- rhombohedral Al5Ga2P6As (R3m): GFN1-xTB (tight binding) volume 21.8 Å³ per atom
- tetragonal Sr2YO3F (P4/nmm): r2SCAN volume 17.1 Å³ per atom
- orthorhombic Al6PSb5 (Pmmm), at a pressure of 3 GPa: BEEF-vdW volume 20.4 Å³ per atom
- cubic NbCu7 (Fm-3m): PBEsol volume 12.4 Å³ per atom